Simulation summary

| compound | space group | system | functional | remark | formation energy [eV/atom] | measured |
|---|---|---|---|---|---|---|
| InGa2Al2Sb2As3 | Cm | - | r2SCAN meta-GGA | doubtful: it includes the strain energy of another functional's geometry | -0.37 | - |
| Mo2Te3S | Cm | sheet, 1 layer | SevenNet-l3i5 (machine-learned potential) | doubtful: it includes the strain energy of another functional's geometry | -0.40 | - |
| trigonal ordered LiFeSTe0.25Se0.75 | P3m1 | - | SevenNet-0 (machine-learned potential) | - | -0.50 | - |
| orthorhombic ordered CdBr0.5Cl1.5 | Fmm2 | - | PBE+D3(BJ) | - | -1.10 | - |
| orthorhombic IrRu2Fe6Ni3 | Cmmm | - | r2SCAN meta-GGA | doubtful: it includes the strain energy of another functional's geometry | 0.07 | - |
| monoclinic ordered Cd0.5Zn0.5Se0.125Te0.875 | Pm | - | DFT (PBE) | - | -0.47 | - |
| ordered W0.5Mo0.5S2 | - | isolated sheet | DFT (PBEsol) | - | -0.95 | - |
| monoclinic ordered Ga0.5Al1.5O3 | Pm | - | MACE-MPA-0 (machine-learned potential) | - | -2.75 | - |
| tetragonal perovskite SRO | I4/mcm | - | MACE-MPA-0 (machine-learned potential) | - | -1.92 | - |
| hexagonal gallium(III) phosphide | - | - | PET-OMat-S (machine-learned potential) | - | -0.42 | GaP (cubic, F-43m): formation enthalpy = -102.5 kJ/mol (298 K) |
| PtAuSn6Ge2 | P1 | - | DFT (PBE) | doubtful: it includes the strain energy of another functional's geometry | -0.10 | - |
| hexagonal Mg4AsBr3Cl2 | P-62m | - | SCAN | - | -1.54 | - |
| hexagonal CdZnPF | P-6m2 | - | revPBE | doubtful: it includes the strain energy of another functional's geometry | -0.81 | - |
| tetragonal Hf8AlGe3 | P422 | - | DFT (PBEsol) | - | -0.62 | - |
| orthorhombic HfSnO4 | P21212 | - | r2SCAN meta-GGA | - | -2.88 | - |
| monoclinic TiTaGe2Si2 | C2 | - | PET-OMAD-S (machine-learned potential) | - | -0.51 | - |
| orthorhombic Cd3CoSe2S2 | Amm2 | - | optB88-vdW | doubtful: it includes the strain energy of another functional's geometry | -0.49 | - |
| α-titanium(III) chloride | - | isolated sheet, 1-layer-thick film | PET-OMat-S (machine-learned potential) | doubtful: it includes the strain energy of another functional's geometry | -1.81 | - |
| SnSi2O6 | C2 | - | vdW-DF | - | -2.22 | - |
| tetragonal iridium dioxide (IrO2) | P42/mnm | - | DFT-LDA | doubtful: it includes the strain energy of another functional's geometry | -1.18 | formation enthalpy = -241.5 kJ/mol (298 K) |
| orthorhombic Ag2SO4 | Fddd | - | SCAN | doubtful: it includes the strain energy of another functional's geometry | -1.04 | formation enthalpy = -1.0538 eV/atom (298 K) |
| orthorhombic W3GeSi5 | Fmm2 | - | DFT (PBE) | - | -0.25 | - |
| monoclinic ordered Sb2S1.5Te1.5 | P21/m | - | r2SCAN+D3(BJ) | - | -0.21 | - |
| tetragonal Pt2CdIn3Zn2 | I4mm | - | DFT (PBEsol) | - | -0.18 | - |